First-principles data

[r2SCAN] ytterbium osmium boride (YbOsB2) in Pnma: resistivity times mean free path along worst axis = 312 ×10⁻¹⁶ Ω m²
[r2SCAN] La2PtAu2 in C2/m: resistivity times mean free path along worst axis = 33.6 ×10⁻¹⁶ Ω m²
[r²SCAN+U] nickel platinum oxide (NiPtO4) in I4_1md: resistivity times mean free path along worst axis = 44.0 ×10⁻¹⁶ Ω m², spin polarisation of current = 0.0 %
[r2SCAN] Au5AlSn4 intermetallic in P-1: resistivity times mean free path along worst axis = 12.7 ×10⁻¹⁶ Ω m²
[r2SCAN] Y3MgRh2 intermetallic in P4/mmm: resistivity times mean free path along worst axis = 18.1 ×10⁻¹⁶ Ω m²
[r2SCAN] manganese aluminum germanide (Mn3Al9Ge) in P6_3/mmc: resistivity times mean free path along worst axis = 26.0 ×10⁻¹⁶ Ω m²
[r2SCAN] scandium titanium tungsten carbide (ScTiW2C3) in Cm: resistivity times mean free path along worst axis = 23.2 ×10⁻¹⁶ Ω m²
[r2SCAN] V4CrRu5 intermetallic in P4/mmm: resistivity times mean free path along worst axis = 44.1 ×10⁻¹⁶ Ω m², spin polarisation of current = 15 %